First-principles data

Formula & Space group & Case & Theory & Remark & Result \\
\hline
dissociation of AsFCl$_{2}$⁻ into AsFCl⁻ and Cl in the gas phase & - & - & ωB97M-V//ωB97X-D3(BJ) & not checked against measurements & dissociation energy at 0 K 3.45 eV \\
KAu$_{3}$Sn$_{3}$ & Pmmn & r2SCAN-relaxed structure, a < b < c & r2SCAN with spin–orbit coupling + Boltzmann transport with a constant relaxation time & the same calculation in r2SCAN missed its lab check on Hall coefficients for a constant mean free path & ordinary weak-field Hall coefficient at 295 K (negative if electron-like) (field along a) 2.85 ×10⁻¹⁰ m³/C; ordinary weak-field Hall coefficient at 295 K (negative if electron-like) (field along b) -0.782 ×10⁻¹⁰ m³/C; ordinary weak-field Hall coefficient at 295 K (negative if electron-like) (field along c) -2.81 ×10⁻¹⁰ m³/C; ordinary weak-field Hall coefficient at 295 K (negative if electron-like) (averaged over directions) -0.245 ×10⁻¹⁰ m³/C \\
amorphous 3:2:1 indium-gallium-zinc oxide & - & O atom (bonded to 2 In and 1 Ga at 1.88 to 2.24 Å), pristine, quenched model 1 & r2SCAN with semicore states & such values missed their lab check; a learned potential made the glass & quadrupole coupling C_Q of ¹⁷O 5.30 MHz \\
amorphous 5:1:6 indium-gallium-zinc oxide & - & O atom (bonded to 2 In and 1 Ga at 1.81 to 2.23 Å), pristine, quenched model 2 & LAK on r2SCAN geometries & such values missed their lab check; a learned potential made the glass & quadrupole coupling C_Q of ¹⁷O 4.16 MHz \\
bilayer of WSSe (Se-W-S from the bottom) on WSe2 in AbA AbA stacking & - & site letters run upward, cations lowercase and anions uppercase, layers constrained to equal in-plane lattice constants & r2SCAN+rVV10 & not checked against measurements & energy relative to AbA BcB stacking 65.49 meV per unit cell; interlayer spacing between the facing atomic planes 3.878 Å; electrostatic potential step (vacuum above minus below) -698.0 mV \\
P21/c monoclinic Hf$_{0.5}$Zr$_{0.5}$O$_{2}$ with 12.5% Al and 6.25% Ce cation-site substitution and 3.12% compensating O-site vacancies & - & zero stress, one Hf$_{13}$Zr$_{13}$Al$_{4}$Ce$_{2}$O$_{62}$ special quasirandom structure (SQS) & r2SCAN+rVV10 & not checked against measurements & mean optical permittivity 4.67 \\
rutile TiO2 & P42/mnm & Al on Ti's site next to a vacancy of O, charge +2, spin 1/2, about C1 symmetry, nucleus: O with 2 Ti at 1.89 to 2.07 Å and 1 Al at 1.90 Å, 2.57 Å from the atom with the most spin & HSE06 hybrid DFT & - & isotropic ¹⁷O hyperfine coupling a -8.62 MHz; axial ¹⁷O hyperfine coupling b (A∥ = a + 2b) -6.83 MHz; quadrupole coupling eQVzz/h of ¹⁷O -2.17 MHz; field-gradient asymmetry η 0.83; net spin on the atom (in its Voronoi cell) 0.038 electrons; net s spin on the atom (in its PAW sphere) 0.001 electrons \\
thermal ALD of Ru on Ru(0001) from Ru(cod)(CO)3, then H2O & - & doses: 10 Pa for 2 s then 100 Pa for 10 s, with 5 s purges, cod: 1,5-cyclooctadiene & a mean-field microkinetic model on RPBE//rev-vdW-DF2 (worse than guessing on published processes) & this model missed its lab check; the model has no sink for the precursor's carbon, so any that stays limits growth; no growth of Ru, with solid C favoured; that may be false, as this functional puts deposition too far uphill & net Ru growth per cycle (100 °C) 0.00 atoms/nm²; net Ru growth per cycle (200 °C) 0.00 atoms/nm²; net Ru growth per cycle (300 °C) 0.00 atoms/nm² \\
amorphous Al3O3N & - & - & r2SCAN on r2SCAN+rVV10 cells & a learned potential made the glass & theoretical gap with tail states 3.80 eV \\
Cu(110) + 1.4 I/nm² (adsorbed on the bare surface) & - & reaction 1/2 I2(g) → I(surface), cell area 0.72 nm² & r2SCAN+rVV10 & this method missed its lab check & mean reaction energy (from zero up to this coverage) -2.26 eV \\
single gas-phase pair of neutral I and Cs atoms & - & pair energy minus the sum of the isolated-atom energies, lowest state found & scalar-relativistic MP2 & not checked against measurements & interaction energy (1.4 Å apart) 86.04 eV; interaction energy (1.5 Å apart) 62.06 eV; interaction energy (1.6 Å apart) 44.74 eV; interaction energy (1.8 Å apart) 23.64 eV; interaction energy (2 Å apart) 11.54 eV; interaction energy (2.2 Å apart) 4.495 eV \\
gaseous AsH(SiH3) & - & name: hydrido(silyl)arsenic & ωB97M-V without VV10//ωB97X-D3(BJ) & - & dipole moment 0.22 D \\
hydroxylated monoclinic ZrO$_{2}$ (001) facet with 7.5 μ-OH groups per nm² & - & surface O atom (bonded to H and 2 Zr, and to Hf of the adsorbate; 0.1 Å above the adsorbate-free surface's top heavy atom) beside the adsorbed product of the step O-H* + HfCl4 → O-HfCl3* + HCl, coverage = 0.93/nm2 & r2SCAN ΔSCF on r2SCAN+rVV10 geometries & its lab check passed, but had no case like this; the product may have lower forms & core-level O 1s binding energy (from the vacuum level of the adsorbate-free surface, calibrated to one measured line) 537.25 eV; core-level O 1s binding-energy shift (relative to the substrate's own line) 2.23 eV; initial-state part of the O 1s shift (relative to the substrate's own line) 1.12 eV; final-state (screening) part of the O 1s shift (relative to the substrate's own line) 1.11 eV \\
oxygen vacancy (V_O) in amorphous gallium zinc oxide with Ga:Zn = 5:1 & - & model 4 (174 atoms/cell) & r2SCAN + transition-state theory & a learned potential made the glass; not checked against measurements & activation energy of the defect's diffusivity (charge +2, 100 to 400 °C) 1.47 eV; log10 of the diffusivity's Arrhenius prefactor in cm²/s (charge +2, 100 to 400 °C) -1.3 \\
rhombohedral antimony tritelluride & R$\bar{3}$m & F$_\text{i}$ center & DD-RSH-CAM + a hydrogenic model with r2SCAN's band mass & an unsure finite-size correction; a lower state may be missing; spin-orbit coupling matters here, and is left out; this method missed its lab check & transition level above valence band (0/-1) 0.00 eV; transition level below conduction band (0/-1) 0.28 eV \\
titanium-doped ZrO$_{2}$ in the polar Pca2_1 phase, Ti on 6.25% of cation sites & - & biaxially strained (+3%) (111) film, one Zr$_{30}$Ti$_{2}$O$_{64}$ special quasi-random supercell, monodomain state, direction 1 the long axis and direction 3 the polar axis, with P measured from fluorite & DFT-LDA & not checked against measurements & piezoelectric constant e33 -2.79 C/m²; piezoelectric constant e31 -3.66 C/m²; piezoelectric constant e32 -3.55 C/m²; piezoelectric constant e15 -0.57 C/m²; piezoelectric constant e24 0.96 C/m² \\
Al$_{0.25}$Ga$_{0.75}$N(0001) with an overlayer of Al$_{2}$O$_{3}$ & - & Ga atom (bonded to 1 H at 1.54 Å and 3 N at 1.97 to 1.98 Å; 0.9 Å into the Al0.25Ga0.75N from the interface at the Ga face (0001) of Al0.25Ga0.75N) in a stack & HSE06 hybrid DFT & one small model of the interface; the glass has partly ordered & intrinsic-atomic-orbital (IAO) charge of Ga (ground state) 0.66 e \\
amorphous InGaZnO4 of low density (5.24 g/cm³) & - & O atom (neighbours Ga at 1.87 Å (which has 5 O), Zn at 1.96 Å (4 O), In at 2.10 Å (5 O)), defect-free, quenched sample 4, 1 eV broadening, energy scale calibrated to ZnO's measured peak & LAK with a full core hole on r2SCAN geometries & such values missed their lab check; a learned potential made the glass & onset of the O K-edge absorption (where the cross-section reaches 0.25 Mb) 531.62 eV; centroid of the O K-edge absorption (over 528 to 548 eV) 538.58 eV; peak energy of the O K-edge absorption (1st of 3 peaks) 534.3 eV; peak energy of the O K-edge absorption (2nd of 3 peaks) 538.7 eV; peak energy of the O K-edge absorption (3rd of 3 peaks) 543.2 eV \\
a-SiO$_{2}$ with an OH site density of 4.1 sites/nm² & - & reaction [C5H9O2]* + MoCl5 → Cl* + [C5H9O2]MoCl4 at a full inhibitor layer of pivalic acid (bound by tBuCOOH + OH* → C5H9O2* + H2O; 2.8 per nm²), in-plane cell area 1.45 nm², pressure of the gas 10 Pa & transition-state theory on rev-vdW-DF2//r2SCAN+rVV10 & not checked against measurements; an unconfirmed saddle; one patch of a glass that a learned potential made; the slab has a lower form; with estimated vibrations & log10 of the net rate per site in s⁻¹, ignoring competing reactions (250 °C) -3.0; log10 of the net rate per site in s⁻¹, ignoring competing reactions (400 °C) -2.5; log10 of the net rate per site in s⁻¹, ignoring competing reactions (550 °C) -2.1 \\
gas-phase dissociative electron attachment e⁻ + c-C5F8 → C5F7⁻ (SMILES F[C]1C(F)=C(F)C(F)(F)C1(F)F) + F & - & parent molecule: octafluorocyclopentene & ωB97M-V//ωB97X-D3(BJ) & not checked against measurements & thermochemical threshold energy at 0 K 2.24 eV \\
an isolated pair of neutral P and Lu atoms & - & lowest electronic state found, relative to the separate atoms & scalar-relativistic r2SCAN & not checked against measurements & interaction energy (1.2 Å apart) 47.78 eV; interaction energy (1.3 Å apart) 30.52 eV; interaction energy (1.4 Å apart) 19.49 eV; interaction energy (1.5 Å apart) 12.11 eV; interaction energy (1.6 Å apart) 6.963 eV; interaction energy (1.8 Å apart) 0.747 eV \\
single Zn atom on S-deficient freestanding monolayer 1T-PtS$_{2}$, with a closest pair of S atoms removed from the top and bottom surfaces & - & at the saddle point for penetration through the sheet & r2SCAN+rVV10 & the spin state depends on the k-mesh & Hirshfeld moment of Zn 0.01 μB; net spin moment 0 μB \\
tetragonal ZrO$_{2}$ (P42/nmc) whose cation sites are 6.25% Al and 6.25% Gd and whose O sites are 3.12% vacant for charge compensation & - & zero stress, one Zr$_{28}$Al$_{2}$Gd$_{2}$O$_{62}$ special quasirandom structure (SQS) & DFT-LDA & the same calculation in r2SCAN+rVV10 missed its lab check; a more distorted form of the stress-free polar phase is lower & energy relative to the polar Pca21 phase -80.5 meV per formula unit \\
GaAs & F-43m & As vacancy at the As core of the 30° Shockley partial, Burgers vector 1/6⟨112⟩, line along ⟨110⟩, glide plane (111), core structure: glide set, with its core atoms paired along the line, one defect per 16.0 Å of line & HSE06 on r2SCAN geometries & the same calculation in r2SCAN missed its lab check in Si; includes the potential of a charged line, which depends on the cell & binding energy to the dislocation (positive if they attract, Fermi level at mid-gap, charge -1 at the core and +1 in the bulk) 1.75 eV; binding energy to the dislocation (positive if they attract, charge +1) 1.14 eV; binding energy to the dislocation (positive if they attract, charge -1) 1.98 eV \\
aminated monoclinic HfO$_{2}$(001) (bridging NH$_{2}$: 3.8 nm⁻², bridging OH: 3.8 nm⁻²) & - & C atom (in C2H3O2; bonded to 3 H and C) of reacted acetic acid (split into C2H3O2 (on Hf) and H (on N)), coverage = 0.95/nm2 & HSE06 ΔSCF on r2SCAN+rVV10 geometries & its lab check passed, but had no case like this; the surface is metastable, as it has a lower form; other products may be lower & core-level C 1s binding energy (from the vacuum level of the adsorbate-free surface, calibrated to one measured line) 289.74 eV \\
an isolated pair of neutral As and Sn atoms & - & lowest electronic state found, head-on collision, by centre-of-mass energy & scalar-relativistic r2SCAN & not checked against measurements & distance of closest approach (at 1000 eV) 0.655 Å; distance of closest approach (at 3000 eV) 0.4662 Å \\
an isolated pair of neutral Be and Sb atoms & - & lowest electronic state found, head-on collision, by centre-of-mass energy & scalar-relativistic CCSD(T) & not checked against measurements & distance of closest approach (at 1 eV) 1.796 Å; distance of closest approach (at 3 eV) 1.646 Å; distance of closest approach (at 10 eV) 1.400 Å; distance of closest approach (at 30 eV) 1.103 Å; distance of closest approach (at 100 eV) 0.810 Å; distance of closest approach (at 300 eV) 0.587 Å \\
aluminum antimonide & F$\bar{4}$3m & (111) intrinsic stacking fault, normal strain of +3% across the plane (positive = tensile), σ$_{⊥}$ held at the resulting value and its work included, one per 51 Å in a periodic cell & TASK on r2SCAN geometries & not checked against measurements; a shift away from the gap comes only from the repetition & theoretical band gap narrowing 0.008 eV; valence band edge relative to the perfect crystal's 0.018 eV; conduction band edge relative to the perfect crystal's 0.010 eV \\
polar orthorhombic (Pca21) Hf0.5Zr0.5O2 & - & (111) film at -2% biaxial strain, one quasi-random Hf16Zr16O64 cell, uniform polarization reversal with oxygen crossing the cation planes, through Pbcm & DFT-LDA & not checked against measurements & spontaneous polarization (half the charge switched along c) 64.9 μC/cm² \\
the gas-phase dissociative ionization e⁻ + Si(NH2)4 → Si(NH2)3 + NH2⁺ + 2 e⁻ & - & - & CCSD(T)//ωB97X-D3(BJ) & not checked against measurements & thermochemical threshold energy at 0 K 16.01 eV \\
gaseous IrF5 & - & - & PW6B95-D3(BJ)//ωB97X-D3(BJ) & the singlet is spin-contaminated, so the true gap may be twice this; a ground state's spin is unsure; strong spin-orbit coupling is left out & energy of the singlet relative to the triplet 25.5 kJ/mol \\
La2NiGa10 & I4/mmm & r2SCAN structure & PBEsol + Boltzmann transport with a constant mean free path & not checked against measurements & transverse orbital magnetoresistance Δρ/ρ (averaged over three axes, with field times mean free path at 100 T nm) 8.5 %; transverse orbital magnetoresistance Δρ/ρ (averaged over three axes, with field times mean free path at 1000 T nm) 170 %; longitudinal orbital magnetoresistance Δρ/ρ (averaged over three axes, with field times mean free path at 100 T nm) 4.0 %; longitudinal orbital magnetoresistance Δρ/ρ (averaged over three axes, with field times mean free path at 1000 T nm) 36 % \\